Simulation summary

Within binary-encounter-Bethe (BEB) theory on G0W0 levels//ωB97X-D3(BJ), gaseous YCl3(PH3) (name: trichloro(phosphine)yttrium) (remark: not checked against measurements) is found to have a Maxwellian EII rate coefficient at kT_e = 2 eV of 4.6e-16 m³/s, a Maxwellian EII rate coefficient at kT_e = 3 eV of 4.3e-15 m³/s, a Maxwellian EII rate coefficient at kT_e = 5 eV of 2.9e-14 m³/s and a Maxwellian EII rate coefficient at kT_e = 10 eV of 1.5e-13 m³/s.